At the r²SCAN on r²SCAN+rVV10 geometries level, a surface Ti atom (bonded to 5 O, and to Cl of the adsorbate; 0.8 Å below the adsorbate-free surface's top heavy atom) beside reacted SiH2Cl2 (split into ClH2Si (on O and Ti) and Cl (on Ti)) on bare anatase TiO2(101) (coverage 0.86 per nm²) (remark: other products may be lower) shows a Q_Bader of Ti (ground state) of 2.28 e and a Bader atomic charge q(Ti) in the core-hole final state, hole charge counted of 2.08 e.